First-principles data

- W2Mo (Cmcm), +2.4% biaxial strain in the (001) plane: r2SCAN+SOC density of states within about 0.2 eV of the Fermi energy 0.428 states/eV per atom
- Y2TiFe3Ge4 (C222, orthorhombic): vdW-DF2 density of states within about 0.2 eV of the Fermi energy 0.775 states/eV per atom, spin polarisation in the vicinity of the Fermi level -35.34 %, largest local spin magnetic moment μ_spin 1.827 Bohr magnetons
- Cu3AsTe4 (I-42m, tetragonal), [110], [001] shear strain component = +1.5%: optB88-vdW density of states within about 0.2 eV of the Fermi energy 0.494 states/eV per atom, strain energy Es 0.294 meV atom⁻¹, σ_shear 0.323 GPa
- VRh (P4/mmm), +3.38% shear strain between [110] and [001]: HSE density of states within about 0.2 eV of the Fermi energy 0.772 states/eV per atom, Fermi velocity averaged over the Fermi surface 5.972 10⁵ m/s, strain energy Es 6.267 meV atom⁻¹, σ_shear 4.267 GPa